Simulation summary

## Ti at the Σ9 (114)[1-10] symmetric tilt grain boundary in fcc Cu, substituting for Cu, 3.69 solute atoms per nm²
LAK + Landauer transport results
remark: the same calculation in r2SCAN missed its lab check on pure metals' clean boundaries; a lower structure may exist; may not be converged
ΔRA relative to the clean boundary: 0.282 fΩ m²
resistance–area product (RA): 0.404 fΩ m²
average electron reflection coefficient: 31.3 %
Landauer–Büttiker conductance per unit area: 0.7755 ×10¹⁵ S/m²

## P-doped Σ19 (116)[1-10] symmetric tilt grain boundary of bcc Mo, on Mo sites, solute coverage 1.63 atoms/nm²
LAK + Landauer transport results
remark: the same calculation in r2SCAN missed its lab check on pure metals' clean boundaries; may not be converged
ΔRA relative to the clean boundary: 0.050 fΩ m²
resistance–area product (RA): 0.947 fΩ m²
average electron reflection coefficient: 53.0 %
Landauer–Büttiker conductance per unit area: 0.5596 ×10¹⁵ S/m²

## S at the asymmetric 61.9° grain boundary (1 -5 5)/(-7 -1 1) (Σ17) in fluorite CoSi2, putative ground state, 3.96 solutes/nm²
PBEsol + Landauer transport results
remark: the same calculation in r2SCAN missed its lab check on pure metals' clean boundaries; the solute changed the boundary's structure; may not be converged
ΔRA relative to the clean boundary: -0.27 fΩ m²
resistance–area product (RA): 2.59 fΩ m²
average electron reflection coefficient, incident from the (1 -5 5) grain: 67.7 %
average electron reflection coefficient, incident from the (-7 -1 1) grain: 67.4 %
Landauer–Büttiker conductance per unit area: 0.2608 ×10¹⁵ S/m²

## copper at a coherent Σ3 (111)[1-10] twin boundary in face-centered cubic rhodium, on Rh sites, solute coverage 1.33 atoms/nm²
PBEsol + Landauer transport results
remark: the same calculation in r2SCAN missed its lab check on pure metals' clean boundaries; may not be converged
ΔRA relative to the clean boundary: 0.0596 fΩ m²
resistance–area product (RA): 0.138 fΩ m²
average electron reflection coefficient: 23.2 %
Landauer–Büttiker conductance per unit area: 1.688 ×10¹⁵ S/m²

## substitutional P (Ni site) at the (110) twin boundary of NiSi in the MnP structure, segregant areal density 1.47 nm^-2
r2SCAN + Landauer transport results
remark: this method missed its lab check on pure metals' clean boundaries; may not be converged
ΔRA relative to the clean boundary: 0.49 fΩ m²
resistance–area product (RA): 1.66 fΩ m²
average electron reflection coefficient: 50.2 %
Landauer–Büttiker conductance per unit area: 0.3016 ×10¹⁵ S/m²

## H impurity at the hcp Ru (11-24)[1-100] symmetric tilt GB, interstitial site, solute coverage 3.1 atoms/nm²
PBEsol + Landauer transport results
remark: the same calculation in r2SCAN missed its lab check on pure metals' clean boundaries; may not be converged
ΔRA relative to the clean boundary: -0.032 fΩ m²
resistance–area product (RA): 0.709 fΩ m²
average electron reflection coefficient: 55.4 %
Landauer–Büttiker conductance per unit area: 0.7814 ×10¹⁵ S/m²

## Mg-on-Ni substitutional defect at a CsCl-type NiAl Σ5 (310)[001] symmetric tilt CSL boundary, segregant areal density 1.29 nm^-2
LAK + Landauer transport results
remark: the same calculation in r2SCAN missed its lab check on pure metals' clean boundaries; may not be converged
ΔRA relative to the clean boundary: 0.093 fΩ m²
resistance–area product (RA): 0.688 fΩ m²
average electron reflection coefficient: 40.7 %
Landauer–Büttiker conductance per unit area: 0.5920 ×10¹⁵ S/m²

## Co on the Cu site at the (101)[010] symmetric tilt grain boundary of θ-CuAl₂, segregant areal density 4.34 nm^-2
r2SCAN + Landauer transport results
remark: this method missed its lab check on pure metals' clean boundaries; a lower structure of the clean boundary exists; may not be converged
ΔRA relative to the clean boundary: 0.309 fΩ m²
resistance–area product (RA): 0.977 fΩ m²
average electron reflection coefficient: 48.8 %
Landauer–Büttiker conductance per unit area: 0.4997 ×10¹⁵ S/m²

## Ag occupying Ti sites at the (011) twin plane in C54 TiSi₂, 3.53 solute atoms per nm², with a the shortest axis and c the longest
PBEsol + Landauer transport results
remark: the same calculation in r2SCAN missed its lab check on pure metals' clean boundaries; may not be converged
ΔRA relative to the clean boundary: 2.96 fΩ m²
resistance–area product (RA): 3.75 fΩ m²
average electron reflection coefficient: 69.6 %
Landauer–Büttiker conductance per unit area: 0.1858 ×10¹⁵ S/m²

## O at the asymmetric 60° grain boundary (-9 3 4)/(-5 -1 20) in C11b MoSi2, lowest arrangement found, 3.32 solute atoms per nm²
r2SCAN + Landauer transport results
remark: this method missed its lab check on pure metals' clean boundaries; the solute changed the boundary's structure; a lower structure may exist; sensitive to the cell, as the crystal has few channels
ΔRA relative to the clean boundary: 7.2 fΩ m²
resistance–area product (RA): 28.2 fΩ m²
average electron reflection coefficient, incident from the (-9 3 4) grain: 76.4 %
average electron reflection coefficient, incident from the (-5 -1 20) grain: 80.0 %
Landauer–Büttiker conductance per unit area: 0.02769 ×10¹⁵ S/m²

## asymmetric Σ27 35.4° (1 -4 1)/(-11 -4 5) GB in CsCl-type RuAl with Ru on Al sites, lowest-energy configuration found, 3.53 antisites/nm²
PBEsol + Landauer transport results
remark: the same calculation in r2SCAN missed its lab check on pure metals' clean boundaries; includes any change in the boundary's own structure; without spin, though a magnetic state lies lower
ΔRA relative to the clean boundary: 0.109 fΩ m²

## L12 Al₃Sc Σ5 (310)[001] symmetric tilt boundary with Ru replacing Sc, segregant areal density 0.95 nm^-2
LAK + Landauer transport results
remark: the same calculation in r2SCAN missed its lab check on pure metals' clean boundaries; may not be converged
ΔRA relative to the clean boundary: 0.3 fΩ m²
resistance–area product (RA): 2.11 fΩ m²
average electron reflection coefficient: 54.9 %
Landauer–Büttiker conductance per unit area: 0.2607 ×10¹⁵ S/m²

## sulfur at a coherent Σ3 (111)[1-10] twin boundary in face-centered cubic iridium, on Ir sites, solute coverage 5.21 atoms/nm²
r2SCAN + Landauer transport results
remark: this method missed its lab check on pure metals' clean boundaries; may not be converged
ΔRA relative to the clean boundary: 0.517 fΩ m²
resistance–area product (RA): 0.615 fΩ m²
average electron reflection coefficient: 53.8 %
Landauer–Büttiker conductance per unit area: 0.8752 ×10¹⁵ S/m²